First-principles data

r2SCAN predicts that Fe2Co (Cmcm) has a volume per atom of 11 Å³ per atom.

r2SCAN gives Al2GeSe (I-42d) a volume per atom of 24 Å³ per atom.

r2SCAN+rVV10 predicts that NbHfN2 (P4/mmm) has a volume per atom of 11 Å³ per atom.

r2SCAN gives In4PdSr (Cmcm) a volume per atom of 25 Å³ per atom.

r2SCAN+rVV10 predicts that BiCdNi (F-43m) has a volume per atom of 21 Å³ per atom.

r2SCAN gives Sc5BiTe4 (Immm) a volume per atom of 26 Å³ per atom.

r2SCAN gives Fe11Os5 (P4/mmm) a volume per atom of 13 Å³ per atom.

r2SCAN gives Pr6SiN4 (Cmcm) a volume per atom of 21 Å³ per atom.

r2SCAN+rVV10 predicts that W5Ta6Ti (Immm) has a volume per atom of 17 Å³ per atom.

r2SCAN gives AgZn2GaS4 (I-4) a volume per atom of 20 Å³ per atom.

r2SCAN gives AuHf8Zr7O32 (P1) a volume per atom of 11 Å³ per atom.

r2SCAN predicts that Ni3Fe4 (P-1) has a volume per atom of 11 Å³ per atom.